Calculated properties

4H-SiC, Ga at the C position, 4H, hex. C site, net charge -1, excl. free-carrier scattering, orientation avg. by r²SCAN + T-matrix and Boltzmann transport (remark: this method missed its lab check on dopants that give free carriers; the defect's scattering is probably a little low; rough, as it's largely extrapolated to long waves) → phononic thermal conductivity at 300 K with 1 × 10²¹ defects per cubic centimetre 69.5 W/mK